We ran DFT-HSE06 on kesterite Cu2ZnGeS4 (space group I-4) and found that its average volume per atom is 18.9 Å3/atom.

When K2RbLiOI2 (space group I4mm) is calculated with DFT-PBEsol, the formation energy from the elements is -1.42 eV/atom.

When InScN2 (space group P4/nmm) ((001)-plane biaxial strain: +1.5%, cell clamped out of plane) is calculated with DFT-PBEsol, the energy relative to the unstrained structure is 6.737 meV atom⁻¹ and the direction-averaged in-plane stress σip (positive for tension) is 6.165 GPa.

When Mg6Ni3RhCo2 (space group Immm) is calculated with DFT-HSE06, the density of states N(E) averaged over approximately EF ± 0.4 eV is 0.361 states/eV per atom.

When IrSbTe (space group P213) is calculated with PET-OMAD-S (machine-learned potential), the bulk elastic modulus is 127 GPa.

We ran r²SCAN+D3(BJ) on PdRb2H2 (space group I4/mmm) and found that its direction-averaged optical dielectric constant is 4.624 and its directionally averaged long-wavelength refractive index is 2.150.

When GaBrI2 (space group P-1) (pressure: 4 GPa) is calculated with rVV10 (remark: without LO-TO splitting), the highest phonon wavenumber at q = 0 (without LO–TO splitting) is 276 1/cm.

We ran OFR2 on TiAg2Cs2Te4 (space group C222) and found that its formation energy from the elements is -0.81 eV/atom.

When InMoZr2 (space group P4/mmm) is calculated with DFT-r2SCAN, the intrinsic resistivity at 300 K is 36.0 μΩ-cm.

We ran DFT-HSE06 on Ba3Sr (space group P4/mmm) (remark: doubtful: it includes the strain energy of another functional's geometry) and found that its formation energy from the elements is 0.01 eV/atom.

We ran DFT (LDA) on La2PSe (space group P4/mmm) (remark: without LO-TO splitting) and found that its highest phonon wavenumber at q = 0 (without LO–TO splitting) is 233 1/cm.

We ran DD-r²SCANH on ZnHg2MgTeS3 (space group Cm) and found that its calculated E_gap is 1.67 eV.